Computed values

| Crystal | Space group | Case | Method | Substitutional energy [eV] |
|---|---|---|---|---|
| Zr-Ga-Al compound ZrGaAl₂ | No. 123 | point defect Hf_Zr, 1 of 8 replaced | SevenNet-l3i5 (machine-learned potential) | 0.39 |